Calculations on Ba-doped antipolar orthorhombic Pbca HfO2 with 3.12% Ba on the cation sites and 1.56% charge-compensating O vacancies on the O sites (polar-phase (001) in-plane lattice, ε∥ = +1%, this phase in its lowest-energy epitaxial orientation, single quasirandom Hf31BaO63 supercell) with r2SCAN+rVV10 yield a mean Bader charge on Ba atoms of 1.54 e, a mean Bader charge on Hf atoms of 2.73 e and a mean Bader charge on O atoms of -1.36 e.